Formula; Space group; System; Theory; Remark; Surface energy σ [J/m^2]
Cu3TaSe2S2; Pmn21; (230) surface plane; r2SCAN; perhaps lowered by a distortion; 0.2
Zr2S; Pnma; (301) surface plane; r²SCAN+rVV10; -; 1.7
Be6BN4; R3m; (01-12) surface plane; r2SCAN; may be polar; 1.6
tantalum oxide phosphate; Pnma; (001) surface plane; r2SCAN; -; 1.1